Calculated properties

thermal ALD of CoSi on Co/Si-terminated CoSi(100) from CoCp2, then Si3H8, doses: 10 Pa for 2 s then 100 Pa for 10 s, with 5 s purges; a mean-field microkinetic model on r²SCAN+rVV10//rev-vdW-DF2 (worse than guessing on published processes) (remark: this model missed its lab check; growth from the precursor alone may be false; the model has no sink for the precursor's carbon, so any that stays limits growth; the slab's lower magnetic state isn't used; no growth of CoSi, with solid SiC favoured; that may be false, as this functional puts deposition too far uphill); net Co deposition per ALD cycle at 100 °C 0.00 atoms/nm²; net Si deposition per ALD cycle at 100 °C 0.00 atoms/nm²; net Co deposition per ALD cycle at 200 °C 0.00 atoms/nm²; net Si deposition per ALD cycle at 200 °C 0.00 atoms/nm²; net Co deposition per ALD cycle at 300 °C 0.00 atoms/nm²; net Si deposition per ALD cycle at 300 °C 0.00 atoms/nm²